Simulation summary

We ran r2SCAN meta-GGA on a neutral Te vacancy (site 7 of 7) in CdHg6Te7 in Cm (42-atom cell) and found that its mean outward shift of the defect site's first shell of neighbours is -0.110 Å and its largest shift of a host atom is 2.398 Å.
We ran r2SCAN meta-GGA on the neutral Sc_Se defect (next to 1 Ca and 5 Sc) in calcium scandium selenide CaScSe2 in P4/nmm, no. 129 (32-atom cell) and found that its mean outward shift of the defect site's first shell of neighbours is 0.035 Å and its largest shift of a host atom is 0.752 Å.